Relaxed structures from a DFT study of SiH4 adsorbed on Si-terminated tetragonal WSi2(112) precovered with 4.0 N(CH3)2 per nm²

They can include metastable forms and reference structures, such as a clean host or a free molecule. Learned potentials proposed many of the starting structures, and made any amorphous part.

A slab (C10H34N5Si61W24), relaxed in rev-vdW-DF2 with the first 48 atoms held:
134
Lattice="12.8777 0 0 -3.2607 9.6582 0 0 0 27.5" pbc="T T F"
Si 3.079 3.092 6
Si 9.518 3.092 6
Si -0.154 6.311 6
Si 6.285 6.311 6
Si 3.051 9.531 6
Si 9.49 9.531 6
Si 5.51 2.3 6.67
Si 11.949 2.3 6.67
Si 2.276 5.519 6.67
Si 8.715 5.519 6.67
Si -0.957 8.739 6.67
Si 5.482 8.739 6.67
W 1.479 1.485 7.322
W 7.918 1.485 7.322
W 4.685 4.705 7.322
W 11.124 4.705 7.322
W 1.451 7.924 7.322
W 7.89 7.924 7.322
Si 3.887 0.671 7.973
Si 10.326 0.671 7.973
Si 0.654 3.89 7.973
Si 7.093 3.89 7.973
Si 3.86 7.109 7.973
Si 10.299 7.109 7.973
Si 3.085 3.098 8.643
Si 9.524 3.098 8.643
Si -0.148 6.317 8.643
Si 6.29 6.317 8.643
Si 3.057 9.537 8.643
Si 9.496 9.537 8.643
W 5.493 2.283 9.294
W 11.932 2.283 9.294
W 2.26 5.503 9.294
W 8.699 5.503 9.294
W -0.973 8.722 9.294
W 5.465 8.722 9.294
Si 1.462 1.468 9.946
Si 7.901 1.468 9.946
Si 4.668 4.688 9.946
Si 11.107 4.688 9.946
Si 1.435 7.907 9.946
Si 7.874 7.907 9.946
Si 3.893 0.676 10.616
Si 10.332 0.676 10.616
Si 0.66 3.896 10.616
Si 7.099 3.896 10.616
Si 3.866 7.115 10.616
Si 10.304 7.115 10.616
W 9.489 9.537 11.246
W 3.078 3.1 11.272
W 9.524 3.095 11.254
W -0.15 6.31 11.256
W 6.29 6.315 11.261
W 3.057 9.537 11.265
Si 5.504 2.304 11.891
Si 11.952 2.302 11.868
Si 2.269 5.528 11.885
Si 8.722 5.512 11.879
Si -0.946 8.741 11.877
Si 5.474 8.739 11.879
Si 1.456 1.463 12.779
Si 7.9 1.46 12.769
Si 4.671 4.678 12.791
Si 11.087 4.687 12.782
Si 1.42 7.889 12.825
Si 7.866 7.898 12.759
W 3.896 0.683 13.15
W 7.121 3.91 13.148
W 10.321 7.145 13.137
W 10.346 0.689 13.163
W 0.676 3.919 13.171
W 3.891 7.132 13.162
Si 9.448 9.498 13.832
Si 3.084 3.049 13.879
Si 9.458 3.061 13.87
Si -0.202 6.284 13.866
Si 6.275 6.254 13.862
Si 3.019 9.485 13.865
Si 11.961 2.356 14.333
Si 5.709 2.213 14.53
Si 2.417 5.517 14.513
Si 8.765 5.644 14.491
Si 5.648 8.68 14.511
Si -1.001 8.88 14.514
N 8.931 5.431 16.223
H -1.905 5.979 16.227
N 5.753 8.609 16.247
N -1.193 9.018 16.239
N 5.658 2.22 16.283
N 2.198 5.575 16.251
H 2.528 7.66 16.305
H 3.802 0.535 16.398
H 10.024 0.791 16.376
H 4.581 4.04 16.363
H 4.8 6.736 16.449
H 9.825 8.018 16.374
H 6.865 0.505 16.524
H 1.643 3.552 16.491
H 6.996 4.672 16.505
H 10.656 4.287 16.7
C 10.275 5.329 16.773
H 8.296 3.518 16.903
C 7.996 4.589 16.944
C 1.995 6.881 16.869
H 0.917 7.151 16.886
C 2.959 0.198 17.017
C 4.908 3.219 17.021
C 1.48 4.532 16.962
H 0.385 4.721 16.97
C 5.369 7.46 17.049
C -2.384 8.644 16.982
C 6.502 9.591 17.011
C 6.333 1.256 17.128
H -2.942 9.548 17.297
H 2.425 1.095 17.396
H 7.439 9.154 17.412
H 12.117 2.224 17.504
H 4.001 2.785 17.488
H 6.266 6.953 17.458
H 5.623 0.725 17.794
H 7.081 1.755 17.777
H 5.518 3.656 17.834
H 10.278 5.621 17.839
H 9.165 0.297 17.868
H 2.366 6.879 17.91
H 4.74 7.772 17.904
H -2.116 8.081 17.896
H 0.091 9.309 17.897
H 1.824 4.482 18.012
H 7.951 4.891 18.007
Si 11.734 2.39 18.938
H 10.255 2.545 19.044
H -0.479 3.603 19.494
H 12.163 1.189 19.711

A slab (C10H34N5Si61W24), relaxed in rev-vdW-DF2 with the first 48 atoms held:
134
Lattice="12.8777 0 0 -3.2607 9.6582 0 0 0 27.5" pbc="T T F"
Si 3.079 3.092 6
Si 9.518 3.092 6
Si -0.154 6.311 6
Si 6.285 6.311 6
Si 3.051 9.531 6
Si 9.49 9.531 6
Si 5.51 2.3 6.67
Si 11.949 2.3 6.67
Si 2.276 5.519 6.67
Si 8.715 5.519 6.67
Si -0.957 8.739 6.67
Si 5.482 8.739 6.67
W 1.479 1.485 7.322
W 7.918 1.485 7.322
W 4.685 4.705 7.322
W 11.124 4.705 7.322
W 1.451 7.924 7.322
W 7.89 7.924 7.322
Si 3.887 0.671 7.973
Si 10.326 0.671 7.973
Si 0.654 3.89 7.973
Si 7.093 3.89 7.973
Si 3.86 7.109 7.973
Si 10.299 7.109 7.973
Si 3.085 3.098 8.643
Si 9.524 3.098 8.643
Si -0.148 6.317 8.643
Si 6.29 6.317 8.643
Si 3.057 9.537 8.643
Si 9.496 9.537 8.643
W 5.493 2.283 9.294
W 11.932 2.283 9.294
W 2.26 5.503 9.294
W 8.699 5.503 9.294
W -0.973 8.722 9.294
W 5.465 8.722 9.294
Si 1.462 1.468 9.946
Si 7.901 1.468 9.946
Si 4.668 4.688 9.946
Si 11.107 4.688 9.946
Si 1.435 7.907 9.946
Si 7.874 7.907 9.946
Si 3.893 0.676 10.616
Si 10.332 0.676 10.616
Si 0.66 3.896 10.616
Si 7.099 3.896 10.616
Si 3.866 7.115 10.616
Si 10.304 7.115 10.616
W 3.05 9.537 11.246
W 3.085 3.095 11.255
W 9.517 3.1 11.272
W -0.149 6.316 11.261
W 6.289 6.31 11.256
W 9.496 9.536 11.265
Si 5.514 2.302 11.868
Si 11.943 2.304 11.891
Si 2.283 5.512 11.879
Si 8.708 5.529 11.886
Si -0.965 8.739 11.879
Si 5.492 8.741 11.877
Si 1.461 1.459 12.769
Si 7.895 1.463 12.78
Si 4.647 4.687 12.781
Si 11.11 4.679 12.789
Si 1.427 7.899 12.759
Si 7.858 7.889 12.825
W 10.335 0.683 13.15
W 0.681 3.909 13.147
W 3.882 7.145 13.137
W 3.908 0.689 13.163
W 7.114 3.919 13.17
W 10.33 7.133 13.163
Si 3.01 9.499 13.833
Si 3.018 3.064 13.873
Si 9.523 3.05 13.878
Si -0.166 6.254 13.863
Si 6.237 6.284 13.866
Si 9.457 9.485 13.864
Si 5.516 2.362 14.332
Si -0.726 2.212 14.53
Si 8.859 5.512 14.514
Si 2.313 5.657 14.491
Si -0.799 8.688 14.511
Si 5.439 8.88 14.513
N 2.469 5.453 16.224
H 4.532 5.913 16.221
N -0.697 8.62 16.246
N 5.25 9.015 16.238
N 12.105 2.219 16.283
N 8.63 5.567 16.251
H 8.894 7.663 16.297
H 10.234 0.548 16.397
H 3.642 0.764 16.37
H 11.023 4.035 16.368
H -1.71 6.779 16.45
H 3.402 7.993 16.376
H 0.442 0.509 16.52
H 8.124 3.531 16.496
H 0.5 4.793 16.521
H 4.144 4.242 16.716
C 3.807 5.3 16.776
H 1.743 3.583 16.934
H 6.827 4.669 16.943
C 8.38 6.869 16.859
H 7.294 7.106 16.864
C 9.398 0.197 17.018
C 11.352 3.214 17.024
C 7.926 4.509 16.956
C 1.497 4.667 16.959
C 4.069 8.619 16.985
C 0.075 9.583 17.011
C -0.098 1.252 17.126
C -1.147 7.502 17.057
H 3.503 9.513 17.315
H 8.858 1.084 17.409
H 0.987 9.116 17.435
H 5.676 2.211 17.507
H 10.449 2.775 17.492
H -0.284 6.983 17.516
H 12.069 0.714 17.785
H 0.644 1.751 17.782
H -0.914 3.65 17.836
H 3.823 5.605 17.838
H 2.738 0.324 17.853
H 8.739 6.884 17.904
H -1.803 7.852 17.878
H 4.349 8.049 17.891
H 6.542 9.303 17.89
H 8.252 4.476 18.012
H 1.467 4.988 18.017
Si 5.302 2.39 18.942
H 3.821 2.511 19.06
H 5.942 3.627 19.472
H 5.769 1.213 19.729

A slab (C10H34N5Si61W24), relaxed in rev-vdW-DF2 with the first 48 atoms held:
134
Lattice="12.8777 0 0 -3.2607 9.6582 0 0 0 27.5" pbc="T T F"
Si 3.079 3.092 6
Si 9.518 3.092 6
Si -0.154 6.311 6
Si 6.285 6.311 6
Si 3.051 9.531 6
Si 9.49 9.531 6
Si 5.51 2.3 6.67
Si 11.949 2.3 6.67
Si 2.276 5.519 6.67
Si 8.715 5.519 6.67
Si -0.957 8.739 6.67
Si 5.482 8.739 6.67
W 1.479 1.485 7.322
W 7.918 1.485 7.322
W 4.685 4.705 7.322
W 11.124 4.705 7.322
W 1.451 7.924 7.322
W 7.89 7.924 7.322
Si 3.887 0.671 7.973
Si 10.326 0.671 7.973
Si 0.654 3.89 7.973
Si 7.093 3.89 7.973
Si 3.86 7.109 7.973
Si 10.299 7.109 7.973
Si 3.085 3.098 8.643
Si 9.524 3.098 8.643
Si -0.148 6.317 8.643
Si 6.29 6.317 8.643
Si 3.057 9.537 8.643
Si 9.496 9.537 8.643
W 5.493 2.283 9.294
W 11.932 2.283 9.294
W 2.26 5.503 9.294
W 8.699 5.503 9.294
W -0.973 8.722 9.294
W 5.465 8.722 9.294
Si 1.462 1.468 9.946
Si 7.901 1.468 9.946
Si 4.668 4.688 9.946
Si 11.107 4.688 9.946
Si 1.435 7.907 9.946
Si 7.874 7.907 9.946
Si 3.893 0.676 10.616
Si 10.332 0.676 10.616
Si 0.66 3.896 10.616
Si 7.099 3.896 10.616
Si 3.866 7.115 10.616
Si 10.304 7.115 10.616
W 3.082 3.103 11.259
W 9.52 3.096 11.25
W -0.151 6.315 11.264
W 6.28 6.317 11.253
W 3.06 9.527 11.267
W 9.494 9.54 11.267
Si 5.518 2.291 11.889
Si 11.947 2.299 11.88
Si 2.274 5.524 11.866
Si 8.718 5.524 11.878
Si -0.955 8.733 11.89
Si 5.487 8.737 11.883
Si 4.669 4.697 12.734
Si 1.449 1.473 12.771
Si 7.882 1.465 12.793
Si 11.087 4.68 12.79
Si 1.415 7.92 12.779
Si 7.844 7.894 12.805
W 3.903 0.692 13.137
W 7.117 3.919 13.144
W 10.303 7.125 13.146
W 10.348 0.7 13.158
W 0.679 3.914 13.167
W 3.888 7.135 13.173
Si 3.042 3.066 13.847
Si 9.443 3.073 13.848
Si -0.244 6.324 13.879
Si 6.238 6.282 13.864
Si 2.99 9.534 13.884
Si 9.422 9.501 13.87
Si 2.209 5.654 14.317
Si 11.858 2.507 14.51
Si 5.402 2.569 14.508
Si 8.698 5.651 14.512
Si 5.466 8.9 14.51
Si -1.099 9.024 14.513
N 11.82 2.61 16.249
N 8.706 5.581 16.247
H 0.951 8.175 16.195
N 5.538 8.681 16.242
H 7.397 1.85 16.323
N 5.38 2.47 16.259
H 0.826 3.538 16.339
N -0.99 8.993 16.26
H 7.575 9.219 16.314
H 6.935 4.445 16.421
H 10.444 6.755 16.382
H 9.917 1.73 16.489
H 3.573 7.948 16.464
H 0.419 0.278 16.614
H 3.382 3.068 16.574
C 6.465 1.743 16.899
H 7.223 7.582 16.918
C 4.558 7.876 16.948
C 0.127 8.335 16.91
C 6.847 8.621 16.881
H 6.242 0.658 16.976
C 4.142 2.407 17.018
C -0.03 3.317 16.991
C 7.731 4.867 17.049
C 9.762 6.188 17.033
H 4.845 6.803 16.964
H 3.721 1.384 17.057
C 10.686 2.249 17.079
C -1.992 9.51 17.171
H 2.368 5.477 17.307
H -0.164 7.345 17.324
H -0.41 4.277 17.398
H 10.23 3.149 17.533
H 8.205 4.04 17.611
H 10.35 5.422 17.578
H 0.519 8.943 17.748
H 1.691 0.659 17.803
H 0.322 2.71 17.847
H 7.264 5.544 17.793
H 9.337 6.875 17.791
H 10.999 1.583 17.906
H 6.639 2.128 17.921
H -2.378 8.727 17.851
H 6.791 9.009 17.915
H 4.466 8.223 17.995
H 4.324 2.749 18.054
Si 2.527 5.529 18.791
H 3.962 5.337 19.148
H 2.064 6.856 19.292
H 1.713 4.451 19.422

A slab (C10H34N5Si61W24), relaxed in rev-vdW-DF2 with the first 48 atoms held:
134
Lattice="12.8777 0 0 -3.2607 9.6582 0 0 0 27.5" pbc="T T F"
Si 3.079 3.092 6
Si 9.518 3.092 6
Si -0.154 6.311 6
Si 6.285 6.311 6
Si 3.051 9.531 6
Si 9.49 9.531 6
Si 5.51 2.3 6.67
Si 11.949 2.3 6.67
Si 2.276 5.519 6.67
Si 8.715 5.519 6.67
Si -0.957 8.739 6.67
Si 5.482 8.739 6.67
W 1.479 1.485 7.322
W 7.918 1.485 7.322
W 4.685 4.705 7.322
W 11.124 4.705 7.322
W 1.451 7.924 7.322
W 7.89 7.924 7.322
Si 3.887 0.671 7.973
Si 10.326 0.671 7.973
Si 0.654 3.89 7.973
Si 7.093 3.89 7.973
Si 3.86 7.109 7.973
Si 10.299 7.109 7.973
Si 3.085 3.098 8.643
Si 9.524 3.098 8.643
Si -0.148 6.317 8.643
Si 6.29 6.317 8.643
Si 3.057 9.537 8.643
Si 9.496 9.537 8.643
W 5.493 2.283 9.294
W 11.932 2.283 9.294
W 2.26 5.503 9.294
W 8.699 5.503 9.294
W -0.973 8.722 9.294
W 5.465 8.722 9.294
Si 1.462 1.468 9.946
Si 7.901 1.468 9.946
Si 4.668 4.688 9.946
Si 11.107 4.688 9.946
Si 1.435 7.907 9.946
Si 7.874 7.907 9.946
Si 3.893 0.676 10.616
Si 10.332 0.676 10.616
Si 0.66 3.896 10.616
Si 7.099 3.896 10.616
Si 3.866 7.115 10.616
Si 10.304 7.115 10.616
W 3.082 3.103 11.259
W 9.52 3.096 11.25
W -0.151 6.315 11.263
W 6.28 6.317 11.253
W 3.06 9.527 11.267
W 9.494 9.539 11.267
Si 5.519 2.291 11.889
Si 11.947 2.299 11.88
Si 2.274 5.524 11.866
Si 8.718 5.524 11.878
Si -0.955 8.733 11.89
Si 5.487 8.737 11.882
Si 4.669 4.698 12.733
Si 1.45 1.472 12.772
Si 7.882 1.465 12.796
Si 11.087 4.68 12.789
Si 1.415 7.92 12.778
Si 7.845 7.894 12.805
W 3.903 0.692 13.137
W 7.117 3.919 13.144
W 10.303 7.125 13.146
W 10.348 0.7 13.157
W 0.679 3.913 13.168
W 3.888 7.136 13.174
Si 3.043 3.066 13.847
Si 9.443 3.074 13.847
Si -0.244 6.323 13.878
Si 6.238 6.283 13.863
Si 2.99 9.533 13.885
Si 9.424 9.501 13.871
Si 2.212 5.652 14.317
Si 11.856 2.508 14.51
Si 5.403 2.569 14.507
Si 8.694 5.656 14.514
Si 5.469 8.898 14.509
Si -1.094 9.015 14.513
N 11.815 2.613 16.249
N 8.697 5.597 16.25
H 0.947 8.138 16.198
N 5.545 8.689 16.241
H 7.422 1.905 16.313
N 5.387 2.465 16.257
H 0.839 3.502 16.345
N -0.984 8.978 16.26
H 7.569 9.272 16.316
H 6.925 4.464 16.428
H 10.435 6.77 16.379
H 9.896 1.766 16.486
H 3.59 7.934 16.47
H 0.441 0.294 16.614
H 3.366 2.979 16.573
C 6.495 1.766 16.891
H 7.253 7.63 16.924
C 0.12 8.297 16.909
C 6.854 8.661 16.883
H 6.305 0.674 16.96
C 4.154 2.353 17.019
C -0.029 3.31 16.992
C 9.751 6.209 17.033
H 4.876 6.806 16.975
C 4.576 7.876 16.953
H 3.779 1.313 17.061
C 10.664 2.291 17.073
C 7.713 4.902 17.056
C -1.977 9.515 17.172
H 2.432 5.419 17.273
H -0.184 7.304 17.308
H -0.392 4.284 17.379
H 10.214 3.21 17.494
H 8.181 4.09 17.644
H 10.337 5.449 17.587
H 1.72 0.658 17.801
H 7.236 5.596 17.778
H 9.326 6.904 17.783
H 0.513 8.889 17.758
H 10.955 1.644 17.922
H 6.659 2.148 17.915
H 0.302 2.709 17.86
H -2.374 8.739 17.853
H 6.787 9.051 17.915
H 4.481 8.228 17.998
H 4.323 2.706 18.053
Si 2.579 5.489 18.759
H 4.01 5.294 19.13
H 2.119 6.824 19.237
H 1.755 4.423 19.397

A slab (C10H34N5Si61W24), relaxed in rev-vdW-DF2 with the first 48 atoms held:
134
Lattice="12.8777 0 0 -3.2607 9.6582 0 0 0 27.5" pbc="T T F"
Si 3.079 3.092 6
Si 9.518 3.092 6
Si -0.154 6.311 6
Si 6.285 6.311 6
Si 3.051 9.531 6
Si 9.49 9.531 6
Si 5.51 2.3 6.67
Si 11.949 2.3 6.67
Si 2.276 5.519 6.67
Si 8.715 5.519 6.67
Si -0.957 8.739 6.67
Si 5.482 8.739 6.67
W 1.479 1.485 7.322
W 7.918 1.485 7.322
W 4.685 4.705 7.322
W 11.124 4.705 7.322
W 1.451 7.924 7.322
W 7.89 7.924 7.322
Si 3.887 0.671 7.973
Si 10.326 0.671 7.973
Si 0.654 3.89 7.973
Si 7.093 3.89 7.973
Si 3.86 7.109 7.973
Si 10.299 7.109 7.973
Si 3.085 3.098 8.643
Si 9.524 3.098 8.643
Si -0.148 6.317 8.643
Si 6.29 6.317 8.643
Si 3.057 9.537 8.643
Si 9.496 9.537 8.643
W 5.493 2.283 9.294
W 11.932 2.283 9.294
W 2.26 5.503 9.294
W 8.699 5.503 9.294
W -0.973 8.722 9.294
W 5.465 8.722 9.294
Si 1.462 1.468 9.946
Si 7.901 1.468 9.946
Si 4.668 4.688 9.946
Si 11.107 4.688 9.946
Si 1.435 7.907 9.946
Si 7.874 7.907 9.946
Si 3.893 0.676 10.616
Si 10.332 0.676 10.616
Si 0.66 3.896 10.616
Si 7.099 3.896 10.616
Si 3.866 7.115 10.616
Si 10.304 7.115 10.616
W 3.05 9.537 11.246
W 3.085 3.095 11.255
W 9.517 3.1 11.272
W -0.149 6.316 11.261
W 6.289 6.31 11.256
W 9.496 9.536 11.265
Si 5.514 2.302 11.868
Si 11.943 2.304 11.891
Si 2.283 5.511 11.879
Si 8.708 5.529 11.885
Si -0.965 8.739 11.879
Si 5.492 8.741 11.877
Si 1.461 1.46 12.769
Si 7.895 1.463 12.779
Si 4.647 4.687 12.782
Si 11.11 4.679 12.79
Si 1.427 7.899 12.758
Si 7.859 7.889 12.825
W 10.335 0.683 13.15
W 0.681 3.909 13.147
W 3.882 7.145 13.137
W 3.908 0.689 13.163
W 7.114 3.919 13.17
W 10.33 7.133 13.164
Si 3.01 9.498 13.833
Si 9.523 3.05 13.878
Si 3.018 3.064 13.872
Si -0.165 6.255 13.863
Si 6.237 6.284 13.865
Si 9.457 9.486 13.864
Si 5.518 2.36 14.332
Si -0.729 2.213 14.53
Si 8.858 5.513 14.514
Si 2.312 5.659 14.491
Si -0.8 8.689 14.511
Si 5.441 8.879 14.513
N 2.467 5.454 16.224
H 4.534 5.897 16.218
N -0.7 8.624 16.246
N 5.254 9.014 16.238
N 12.102 2.219 16.283
N 8.628 5.569 16.251
H 8.886 7.665 16.294
H 10.23 0.558 16.394
H 3.64 0.767 16.368
H 11.022 4.036 16.371
H 3.413 7.981 16.377
H 0.436 0.506 16.517
H 8.126 3.531 16.497
H 0.493 4.809 16.523
H -1.717 6.786 16.451
H 4.133 4.228 16.711
C 3.805 5.289 16.774
H 1.727 3.588 16.93
H 6.829 4.667 16.949
C 8.373 6.871 16.858
H 7.287 7.105 16.861
C 9.398 0.201 17.016
C 11.353 3.215 17.026
C 7.928 4.51 16.958
C 1.49 4.674 16.959
C 4.078 8.607 16.987
C 0.073 9.586 17.01
C -0.099 1.252 17.125
C -1.155 7.509 17.058
H 3.508 9.496 17.323
H 8.853 1.086 17.407
H 0.985 9.118 17.433
H 5.686 2.2 17.507
H 10.449 2.777 17.495
H -0.293 6.988 17.52
H 12.069 0.716 17.787
H 0.647 1.75 17.777
H -0.912 3.65 17.837
H 3.825 5.592 17.836
H 2.737 0.328 17.852
H 8.733 6.888 17.903
H -1.811 7.861 17.877
H 4.365 8.035 17.889
H 6.546 9.311 17.888
H 8.258 4.476 18.014
H 1.465 4.992 18.017
Si 5.309 2.364 18.943
H 3.835 2.557 19.053
H 6.006 3.554 19.508
H 5.708 1.145 19.704
